With r2SCAN+rVV10, we obtain for pyridine adsorbed on Si(111), with one H on each top Si atom (0.87 intact molecules per nm²) an energy cost of deforming the surface to its adsorbed geometry of 0.01 eV, a deformation energy of the adsorbate of 0.00 eV, an adsorbate-surface interaction energy relative to the deformed fragments of -0.31 eV and a nonlocal vdW term of the adsorption energy of -0.22 eV. With r2SCAN+rVV10, we obtain for SiMe2Cl2 adsorbed on α-cristobalite SiO2(101) with 4.9 single silanols per nm² (0.61 intact molecules per nm²) an energy cost of deforming the surface to its adsorbed geometry of 0.15 eV, a deformation energy of the adsorbate of 0.03 eV, an adsorbate-surface interaction energy relative to the deformed fragments of -0.71 eV and a nonlocal vdW term of the adsorption energy of -0.28 eV. Calculations on TaCl5 adsorbed on β-Si3N4(0001) with 6.0 OH and 6.0 NH per nm² (coverage 0.67 per nm², intact) with r2SCAN+rVV10 (remark: the surface is metastable, as it has a lower form; a bond of the surface opens) yield an energy cost of deforming the surface to its adsorbed geometry of 1.79 eV, a deformation energy of the adsorbate of 1.11 eV, an adsorbate-surface interaction energy relative to the deformed fragments of -4.38 eV, a nonlocal vdW term of the adsorption energy of -0.53 eV, a change in zero-point energy upon adsorption of 0.02 eV and a highest harmonic wavenumber of the adsorbate of 422 cm^-1. With r2SCAN+rVV10, we obtain for CH2F2 on an amorphous HfO2 film surface with [OH] = 6.7 nm⁻² (0.84 intact molecules per nm²) (remark: one small patch, and a learned potential made the glass) an energy cost of deforming the surface to its adsorbed geometry of 0.08 eV, a deformation energy of the adsorbate of 0.02 eV, an adsorbate-surface interaction energy relative to the deformed fragments of -0.78 eV, a nonlocal vdW term of the adsorption energy of -0.28 eV, a change in zero-point energy upon adsorption of 0.04 eV and a highest harmonic wavenumber of the adsorbate of 3164 cm^-1. With r2SCAN+rVV10, we obtain for atomic O adsorbed on fluorinated α-Al2O3(1-102), with 8.2 terminal F and 8.2 bridging F per nm² (adsorbate loading of 0.82 per nm²) (remark: the gap nearly closes, so it's sensitive to the cell and method; the surface is metastable, as it has a lower form; a bond of the surface opens) an energy cost of deforming the surface to its adsorbed geometry of 8.42 eV, an adsorbate-surface interaction energy relative to the deformed fragments of -9.13 eV, a nonlocal vdW term of the adsorption energy of -0.02 eV, a change in zero-point energy upon adsorption of 0.11 eV and a highest harmonic wavenumber of the adsorbate of 859 cm^-1. With r2SCAN+rVV10, we obtain for GaCl3/c-TaN(100), clean surface, distorted (0.65 intact molecules per nm²) (remark: partly dissociated, with a bond stretched by over 18%; the thin slab distorts; the surface is metastable, as it has a lower form; at best metastable, as a reacted form is lower in r2SCAN+rVV10) an energy cost of deforming the surface to its adsorbed geometry of 0.59 eV, a deformation energy of the adsorbate of 3.05 eV, an adsorbate-surface interaction energy relative to the deformed fragments of -7.92 eV, a nonlocal vdW term of the adsorption energy of -0.47 eV, a change in zero-point energy upon adsorption of 0.01 eV and a highest harmonic wavenumber of the adsorbate of 401 cm^-1. With r2SCAN+rVV10, we obtain for Sn(NMe2)4 adsorbed on Ru(0001), with a quarter layer of O in hcp hollows (2×2) (0.99 intact molecules per nm²) (remark: at best metastable, as a reacted form is lower in r2SCAN+rVV10; a bond of the surface opens) an energy cost of deforming the surface to its adsorbed geometry of 0.67 eV, a deformation energy of the adsorbate of 2.56 eV, an adsorbate-surface interaction energy relative to the deformed fragments of -6.35 eV and a nonlocal vdW term of the adsorption energy of -1.49 eV. Calculations on MeOH adsorbed on bare anatase TiO2(101) (coverage 0.86 per nm², intact) with r2SCAN+rVV10 yield an energy cost of deforming the surface to its adsorbed geometry of 0.20 eV, a deformation energy of the adsorbate of 0.02 eV, an adsorbate-surface interaction energy relative to the deformed fragments of -1.40 eV, a nonlocal vdW term of the adsorption energy of -0.20 eV, a change in zero-point energy upon adsorption of 0.08 eV and a highest harmonic wavenumber of the adsorbate of 3669 cm^-1. Calculations on EtSH adsorbed on bare InP(110) (coverage 0.68 per nm², intact) with r2SCAN+rVV10 yield an energy cost of deforming the surface to its adsorbed geometry of 0.10 eV, a deformation energy of the adsorbate of 0.02 eV, an adsorbate-surface interaction energy relative to the deformed fragments of -1.18 eV and a nonlocal vdW term of the adsorption energy of -0.25 eV. With r2SCAN+rVV10, we obtain for imidazole adsorbed on Mo(110), with half a layer of O in threefold hollows (2×1) (coverage 0.89 per nm², intact) (remark: at best metastable, as a reacted form is lower in r2SCAN+rVV10) an energy cost of deforming the surface to its adsorbed geometry of 0.15 eV, a deformation energy of the adsorbate of 0.07 eV, an adsorbate-surface interaction energy relative to the deformed fragments of -1.66 eV and a nonlocal vdW term of the adsorption energy of -0.45 eV. Calculations on ZnEt2 adsorbed on hydroxylated β-Ga2O3(010), with 5.8 terminal OH and 5.8 bridging OH per nm² (0.73 intact molecules per nm²) with r2SCAN+rVV10 yield an energy cost of deforming the surface to its adsorbed geometry of 0.08 eV, a deformation energy of the adsorbate of 0.12 eV, an adsorbate-surface interaction energy relative to the deformed fragments of -1.21 eV and a nonlocal vdW term of the adsorption energy of -0.47 eV. Calculations on SnCl4 adsorbed on bare TiN(100) (coverage 0.86 per nm², intact) with r2SCAN+rVV10 yield an energy cost of deforming the surface to its adsorbed geometry of 0.75 eV, a deformation energy of the adsorbate of 4.45 eV, an adsorbate-surface interaction energy relative to the deformed fragments of -10.49 eV, a nonlocal vdW term of the adsorption energy of -0.63 eV, a change in zero-point energy upon adsorption of 0.01 eV and a highest harmonic wavenumber of the adsorbate of 313 cm^-1.